## chalcopyrite AgAlSe2 (space group I-42d), P substituting for Se, 1 in 16
PBEsol results
net spin moment of the cell: 0.995 μB
largest spin moment on one atom: 0.229 μB

## lithium niobate-type magnesium titanate, Ir<sub>Mg</sub>, 1 of 8 replaced
PBEsol results
net spin moment of the cell: 1 μB
largest spin moment on one atom: 0.104 μB